First-principles data

According to HSE06 hybrid DFT, an added S atom (bonded to 1 Ga at 2.25 Å and 3 In at 2.55 to 2.77 Å; 1.6 Å into the amorphous InGaZnO4 from the interface) at an O vacancy with added S (charge 0; 1.6 Å into the amorphous InGaZnO4 from the interface) in a stack of a-Al$_{2}$O$_{3}$/a-InGaZnO$_{4}$ stack (remark: one small model of the interface) has a ground-state intrinsic atomic orbital (IAO) charge on the sulfur atom of -0.35 e.